- ruthenium boride Ru3B2 (P63/mmc), (20-21) slab: DFT-r2SCAN surface energy γ 2.9 J/m2
- MoOF4 (I4): r²SCAN+rVV10 elastic shear modulus 15 GPa, elastic modulus (E) 36 GPa